- Pd at the Σ13 (510)[001] symmetric tilt grain boundary in fcc Cu, substituting on the most open Cu site, one solute atom per 0.98 nm²: r²SCAN (remark: this method missed its lab check) E_seg vs. substitutional solute in bulk Cu (E_seg < 0: segregation favored) -0.50 eV